Calculated properties

Compound & Functional & E$_B$ [eV] & log10 of the gate threshold voltage drift in mV & log₁₀ of the gate current density J$_g$ in A/cm² & log10 of the random telegraph noise in µV \\
\hline
three-coordinated fluorine in 3-nm-thick HfO$_2$ on top of 1.45-nm-thick SiO$_2$ with a dipole potential step of −0.2 V & r2SCAN (Freysoldt) & 0.000 & -0.452 & -4.06 & 2.27 \\